Simulation summary

Crystal	Case	Theory	Remark	In 1s binding energy shift without final-state effects, relative to the In average in the defect-free film [eV]	Defect-induced initial-state shift in the In 1s binding energy of the same atom [eV]
a-InGaO (In:Ga = 3:1)	In atom (bonded to 6 O; 3.66 Å from the defect) at interstitial H (charge +1; as a hydroxyl; nearest metals Ga at 2.5 Å, In at 2.6 Å, In at 2.9 Å, In at 3.0 Å and In at 3.1 Å)	r2SCAN	not checked against measurements; a learned potential made the glass; without the cell's charged background, about 0.2 eV higher per unit of positive charge; with the core hole its sign may differ	0.48	0.08
a-InGaO (In:Ga = 2:1)	In atom (with a share of the trapped electrons; neighbours O at 2.05, 2.25 and 2.35 Å; H at 2.23 Å; nearest metal In at 2.91 Å; 1.71 Å from the defect) at an O vacancy with one H 2.6 Å away (charge -1; as H on metal; the missing O was bonded to 3 In and 1 Ga; the metals nearest to the vacant site are In at 1.7 Å, Ga at 2.2 Å, In at 2.2 Å, Ga at 2.5 Å and Ga at 3.5 Å)	r2SCAN	not checked against measurements; a learned potential made the glass; metals trap two of the electrons, and in HSE06 such forms are almost never as stable as charge +1; without the cell's charged background, about 0.2 eV higher per unit of positive charge; with the core hole its sign may differ	0.55	0.81
a-InGaO (In:Ga = 1:2)	In atom (bonded to 5 O; 3.67 Å from the defect) at an O vacancy (charge +2; the missing O was bonded to 1 In and 2 Ga; nearest metals Ga at 2.1 Å, Ga at 2.2 Å, In at 2.9 Å, In at 3.3 Å and Ga at 3.4 Å)	r2SCAN	not checked against measurements; a learned potential made the glass; without the cell's charged background, about 0.2 eV higher per unit of positive charge; with the core hole its sign may differ	0.50	0.24
amorphous In-Zn oxide (In:Zn = 1:1)	In atom (bonded to 5 O; to 6 O without the defect; 2.66 Å from the defect) at an O vacancy (charge +2; the missing O was bonded to 3 In and 1 Zn; nearest metals Zn at 1.8 Å, In at 2.5 Å, In at 2.7 Å, In at 2.7 Å and Zn at 3.0 Å)	r2SCAN	not checked against measurements; a learned potential made the glass; includes a lasting rearrangement of the glass; without the cell's charged background, about 0.2 eV higher per unit of positive charge; with the core hole its sign may differ	-0.32	-0.30
amorphous multicomponent oxide with In, Ga and Zn cations in a mole ratio of 3:1:1	In atom (bonded to 5 O; to 6 O without the defect; 2.46 Å from the defect) at an O vacancy holding one H (charge +1; as H on metal; the missing O was bonded to 2 In and 2 Zn; nearest metals Zn at 1.7 Å, Zn at 1.8 Å, In at 2.5 Å, In at 2.7 Å and Zn at 3.6 Å)	r2SCAN	not checked against measurements; a learned potential made the glass; without the cell's charged background, about 0.2 eV higher per unit of positive charge; with the core hole its sign may differ	0.28	0.42
amorphous In-Zn oxide (In:Zn = 1:2)	In atom (bonded to 5 O; to 6 O without the defect; 2.55 Å from the defect) at an O vacancy (charge +2; the missing O was bonded to 2 In and 2 Zn; nearest metals Zn at 2.2 Å, In at 2.5 Å, In at 2.6 Å, Zn at 2.7 Å and Zn at 3.1 Å)	r2SCAN	not checked against measurements; a learned potential made the glass; without the cell's charged background, about 0.2 eV higher per unit of positive charge; with the core hole its sign may differ	0.28	0.47
a-InZnO (In:Zn = 2:1)	In atom (bonded to 6 O; 2.81 Å from the defect) at an O vacancy holding two H (charge +2; as one H on metal and a hydroxyl; the missing O was bonded to 1 In and 2 Zn; nearest metals Zn at 1.7 Å, In at 2.1 Å, Zn at 2.5 Å, In at 3.4 Å and In at 3.5 Å)	r2SCAN	not checked against measurements; a learned potential made the glass; without the cell's charged background, about 0.2 eV higher per unit of positive charge; with the core hole its sign may differ	-0.15	0.25
amorphous In2O3	In atom (bonded to 5 O; to 4 O without the defect; 2.54 Å from the defect) at interstitial H (charge -1; as a hydroxyl; nearest metals In at 2.5 Å, In at 2.6 Å, In at 2.8 Å, In at 2.9 Å and In at 3.0 Å)	r2SCAN	not checked against measurements; a learned potential made the glass; it may ionize in a larger cell; metals trap two of the electrons, and in HSE06 such forms are almost never as stable as charge +1; includes a lasting rearrangement of the glass; without the cell's charged background, about 0.2 eV higher per unit of positive charge; with the core hole its sign may differ	0.17	-0.17
amorphous multicomponent oxide with In, Ga and Zn cations in a mole ratio of 5:1:6	In atom (bonded to 5 O; 3.58 Å from the defect) at interstitial H (charge -1; as a hydroxyl; nearest metals Zn at 2.5 Å, Zn at 2.6 Å, Ga at 2.6 Å, Zn at 2.7 Å and Zn at 3.0 Å)	r2SCAN	not checked against measurements; a learned potential made the glass; it may ionize in a larger cell; metals trap two of the electrons, and in HSE06 such forms are almost never as stable as charge +1; includes a lasting rearrangement of the glass; without the cell's charged background, about 0.2 eV higher per unit of positive charge; with the core hole its sign may differ	-0.59	-0.08
a-InGaO (In:Ga = 1:1)	In atom (bonded to 5 O; 3.76 Å from the defect) at an O vacancy holding one H (charge -1; as H on metal; the missing O was bonded to 1 In and 3 Ga; nearest metals In at 1.5 Å, Ga at 1.7 Å, Ga at 2.1 Å, Ga at 2.7 Å and Ga at 3.0 Å)	r2SCAN	not checked against measurements; a learned potential made the glass; metals trap two of the electrons, and in HSE06 such forms are almost never as stable as charge +1; includes a lasting rearrangement of the glass; without the cell's charged background, about 0.2 eV higher per unit of positive charge; with the core hole its sign may differ	0.22	-0.02
amorphous multicomponent oxide with In, Ga and Zn cations in a mole ratio of 1:1:4	In atom (bonded to 5 O; 3.97 Å from the defect) at an O vacancy holding one H (charge -1; as H on metal; the missing O was bonded to 1 In, 1 Ga and 2 Zn; nearest metals Ga at 1.9 Å, Zn at 2.1 Å, In at 2.4 Å, Zn at 2.6 Å and In at 3.3 Å)	r2SCAN	not checked against measurements; a learned potential made the glass; it may ionize in a larger cell; metals trap two of the electrons, and in HSE06 such forms are almost never as stable as charge +1; without the cell's charged background, about 0.2 eV higher per unit of positive charge; with the core hole its sign may differ	0.06	0.02
amorphous In-Ga-Zn oxide (In:Ga:Zn = 4:1:1)	In atom (bonded to 5 O; 3.58 Å from the defect) at interstitial H (charge -1; as a hydroxyl; nearest metals Ga at 2.5 Å, Ga at 2.5 Å, In at 2.6 Å, In at 2.7 Å and In at 2.8 Å)	r2SCAN	not checked against measurements; a learned potential made the glass; the structure isn't a minimum in HSE06; metals trap two of the electrons, and in HSE06 such forms are almost never as stable as charge +1; without the cell's charged background, about 0.2 eV higher per unit of positive charge; with the core hole its sign may differ	0.10	0.11
amorphous multicomponent oxide with In, Ga and Zn cations in a mole ratio of 3:2:1	In atom (bonded to 5 O; 3.35 Å from the defect) at interstitial H (charge -1; as H on metal; nearest metals Ga at 1.6 Å, In at 2.3 Å, Zn at 2.7 Å, In at 2.8 Å and In at 3.3 Å)	r2SCAN	not checked against measurements; a learned potential made the glass; usually not the lowest form at this charge; without the cell's charged background, about 0.2 eV higher per unit of positive charge; with the core hole its sign may differ	0.14	0.02
amorphous multicomponent oxide with In, Ga and Zn cations in a mole ratio of 1:4:1	In atom (bonded to 5 O; 3.75 Å from the defect) at interstitial H (charge -1; as H on metal; nearest metals Ga at 1.8 Å, In at 1.9 Å, Ga at 2.2 Å, Ga at 3.2 Å and Ga at 3.3 Å)	r2SCAN	not checked against measurements; a learned potential made the glass; usually not the lowest form at this charge; includes a lasting rearrangement of the glass; without the cell's charged background, about 0.2 eV higher per unit of positive charge; with the core hole its sign may differ	0.35	-0.24
a-InZnO (In:Zn = 5:1)	In atom (bonded to 5 O and 1 H; to 6 O without the defect; 2.32 Å from the defect) at an O vacancy holding two H (charge 0; as two H on metals; the missing O was bonded to 3 In; nearest metals In at 2.0 Å, In at 2.3 Å, In at 2.5 Å, Zn at 2.9 Å and In at 3.4 Å)	r2SCAN	not checked against measurements; a learned potential made the glass; with the core hole its sign may differ	-0.05	0.50
a-InGaZnO₄ (cooling rate 3 K/ps)	In atom (neighbours O at 2.04, 2.05, 2.09, 2.17 and 2.24 Å; nearest metal Ga at 3.06 Å; 2.64 Å from the defect) at interstitial H (charge +1; as a hydroxyl; nearest metals Ga at 2.4 Å, Zn at 2.5 Å, In at 2.6 Å, In at 3.1 Å and Zn at 3.1 Å)	r2SCAN	not checked against measurements; a learned potential made the glass; without the cell's charged background, about 0.2 eV higher per unit of positive charge; with the core hole its sign may differ	-0.09	0.43
amorphous multicomponent oxide with In, Ga and Zn cations in a mole ratio of 2:1:2	In atom (bonded to 5 O; 3.43 Å from the defect) at an O vacancy holding one H (charge +1; as H on metal; the missing O was bonded to 2 Ga and 1 Zn; nearest metals Ga at 1.7 Å, Zn at 2.1 Å, Ga at 2.8 Å, Zn at 2.9 Å and In at 3.4 Å)	r2SCAN	not checked against measurements; a learned potential made the glass; includes a lasting rearrangement of the glass; without the cell's charged background, about 0.2 eV higher per unit of positive charge; with the core hole its sign may differ	0.17	0.07
a-InGaO (In:Ga = 1:5)	In atom (bonded to 5 O; to 6 O without the defect; 3.14 Å from the defect) at an O vacancy holding two H (charge 0; as two H on metals; the missing O was bonded to 3 Ga; nearest metals Ga at 1.9 Å, Ga at 1.9 Å, Ga at 2.1 Å, Ga at 3.1 Å and Ga at 3.6 Å)	r2SCAN	not checked against measurements; a learned potential made the glass; with the core hole its sign may differ	-0.15	-0.05